Calculated properties

r2SCAN0 predicts that triclinic KHgBiBr3Cl3 in P1, No. 1 has a calculated lowest direct bandgap of 4.902 eV. vdW-DF2 predicts that MgZn4Se5 in I-4m2 (-1.5% biaxial strain in the (001) plane) has a calculated lowest direct bandgap of 0.886 eV. HSE06 predicts that CuAu-type InGaAs2 (under uniaxial strain of +3% in the [001] direction) has a calculated lowest direct bandgap of 0.514 eV, an energy relative to the unstrained structure of 5.010 meV/atom and a σ (uniaxial, tension positive) of 2.171 GPa. In the lab, unstrained Ga0.5In0.5As (alloy, F-43m) shows a band gap of 0.75 eV. r2SCAN+rVV10 predicts that rhombohedral ZnIn2TiO6 in R3, No. 146 (under uniaxial strain of -4.5% in the [0001] direction) has a calculated lowest direct bandgap of 3.071 eV.